First-principles data

[DFT-r2SCAN] tetragonal SrIr2As2 (space group I4/mmm, #139), (100)-oriented surface, film 4.0 angstroms in thickness: surface energy γ = 0.95 J/m^2
[DFT-PBEsol] hexagonal Mg2Ga (space group P63/mmc, #194), (0001)-oriented surface, film 21.6 angstroms in thickness: surface energy γ = 0.65 J/m^2
[mBEEF] SrMgPd (space group Pnma), (100) surface, 11.3 Å film (remark: doubtful: it includes the strain energy of another functional's geometry): surface energy γ = 0.81 J/m^2
[DFT-HSE06] Fe5Ir (space group Cmmm), (010) surface, 4.3 Å film (remark: doubtful: it includes the strain energy of another functional's geometry): surface energy γ = 2.06 J/m^2
[DFT-HSE06] tetragonal Ni3Fe (space group P4/nmm, #129), (100)-oriented surface, film 3.7 angstroms in thickness (remark: doubtful: it includes the strain energy of another functional's geometry): surface energy γ = 1.74 J/m^2
[MS-B86bl] trigonal ZrNb3CN3 (space group P3m1, #156), (11-20)-oriented surface, film 4.6 angstroms in thickness (remark: doubtful: it includes the strain energy of another functional's geometry): surface energy γ = 2.58 J/m^2
[DFT-HSE06] Pt8Ge (space group I4/mmm), (001) surface, 5.9 Å film (remark: doubtful: it includes the strain energy of another functional's geometry): surface energy γ = 1.85 J/m^2
[DFT (LDA)] orthorhombic Zr2PtSi2 (space group Immm, #71), (100)-oriented surface, film 7.6 angstroms in thickness (remark: doubtful: it includes the strain energy of another functional's geometry): surface energy γ = 2.52 J/m^2
[DFT-r2SCAN] tetragonal CeTiGe (space group P4/nmm, #129), (100)-oriented surface, film 4.0 angstroms in thickness (remark: doubtful: the cell isn't fully relaxed): surface energy γ = 1.32 J/m^2
[PET-OMat-S (machine-learned potential)] tetragonal CrP (space group I41md, #109), (100)-oriented surface, film 9.0 angstroms in thickness: surface energy γ = 2.28 J/m^2
[LDA+SOC] ScCrAs2 (space group R-3m), (11-20) surface, 3.8 Å film (remark: doubtful: it includes the strain energy of another functional's geometry): surface energy γ = 1.39 J/m^2
[DFT-r2SCAN] orthorhombic InScN2 (space group Pmc21, #26), (010)-oriented surface, film 6.1 angstroms in thickness: surface energy γ = 1.36 J/m^2